Within DD-PBE0, an O vacancy holding one H in amorphous In-Sn oxide (In:Sn = 9:1) (remark: a learned potential made the glass; not checked against measurements; leaves out levels buried in the valence band; some of its traps are shallow in r2SCAN, and may ionise in a larger cell) is found to have a site-to-site standard deviation of the filled Kohn-Sham defect level, q = -1 of 0.28 eV.
an O vacancy holding one H in amorphous In-Ti oxide (In:Ti = 5:1) was studied in r²SCAN (remark: a learned potential made the glass; not checked against measurements; leaves out levels buried in the valence band; some of its traps are shallow in r2SCAN, and may ionise in a larger cell), where its site-to-site standard deviation of the filled Kohn-Sham defect level, q = -1 equals 0.21 eV.
Within HISS, V_O in amorphous In-Sb-O (In:Sb = 5:1 at. ratio) (remark: a learned potential made the glass; leaves out levels buried in the valence band; some of its traps are shallow in r2SCAN, and may ionise in a larger cell) is found to have a site-to-site standard deviation of the filled Kohn-Sham defect level, q = 0 of 0.50 eV.
Within r²SCAN, interstitial H in amorphous In-Hf-Zn oxide (In:Hf:Zn = 3:1:2) (remark: a learned potential made the glass; not checked against measurements; leaves out levels buried in the valence band; some of its traps are shallow in r2SCAN, and may ionise in a larger cell) is found to have a σ across sites of the filled Kohn–Sham defect level (charge -1), hydroxyl with a trapped electron pair of 0.32 eV.
missing oxygen atom in amorphous In-Ga-Sn oxide with In, Ga and Sn in the atomic ratio 1:1:1 was studied in HSE (remark: a learned potential made the glass; probably too shallow; leaves out levels buried in the valence band; some of its traps are shallow in r2SCAN, and may ionise in a larger cell), where its site-to-site standard deviation of the filled Kohn-Sham defect level, q = 0 equals 0.36 eV.
V_O in amorphous In-Si-O (In:Si = 5:1 at. ratio) was studied in DD-PBE0 (remark: a learned potential made the glass; leaves out levels buried in the valence band; some of its traps are shallow in r2SCAN, and may ionise in a larger cell), where its site-to-site standard deviation of the filled Kohn-Sham defect level, q = 0 equals 0.52 eV.
Within DD-PBE0, H_O (one H on an O site) in amorphous In-Sn-Zn oxide with In:Sn:Zn = 1:1:1 (remark: a learned potential made the glass; not checked against measurements; leaves out levels buried in the valence band; some of its traps are shallow in r2SCAN, and may ionise in a larger cell) is found to have a site-to-site standard deviation of the filled Kohn-Sham defect level, q = -1 of 0.31 eV.
interstitial H in amorphous In-Ga-Mg oxide (In:Ga:Mg = 1:1:1) was studied in HSE06 (relaxed in HSE06) (remark: a learned potential made the glass; not checked against measurements; leaves out levels buried in the valence band; some of its traps are shallow in r2SCAN, and may ionise in a larger cell), where its σ across sites of the filled Kohn–Sham defect level (charge -1), hydroxyl with a trapped electron pair equals 0.43 eV.
Within DD-PBE0, an O vacancy holding one H in amorphous In-Y oxide (In:Y = 5:1) (remark: a learned potential made the glass; not checked against measurements; leaves out levels buried in the valence band; some of its traps are shallow in r2SCAN, and may ionise in a larger cell) is found to have a site-to-site standard deviation of the filled Kohn-Sham defect level, q = -1 of 0.29 eV.
an O vacancy in amorphous In2O3 (in cells of 150 atoms) was studied in r²SCAN (remark: a learned potential made the glass; probably too shallow; leaves out levels buried in the valence band; some of its traps are shallow in r2SCAN, and may ionise in a larger cell), where its site-to-site standard deviation of the filled Kohn-Sham defect level, q = 0 equals 0.25 eV.